Computed values

## hexagonal La₂O₃, Ni_La center, charge +1, spin 2, about Cs symmetry, nucleus: Ni with 4 O at 1.86 to 1.93 Å, part of the defect and with the most spin
PBEsol on HSE06 geometries results
remark: not checked against measurements; a lower, rearranged state exists
⁶¹Ni quadrupole coupling constant: -23.7 MHz